First-principles data

Sn transport along the (10-12)/[1-210] symmetric tilt grain boundary in hexagonal close-packed Ru / GGA-PBEsol (remark: the same calculation in r2SCAN missed its lab check) / Em(Sn_Ru–V_Ru) along [1-210]: 2.85 eV / Em(Sn_Ru–V_Ru) along [10-1-1]: 3.41 eV